Calculated properties

At the DFT-PBEsol level, I on a lattice site in Ge (germanium) (q = +1) (remark: rough, as its electronic state depends on the k-points) shows a d_I–Ge (4 nearest Ge) of 2.86 angstrom.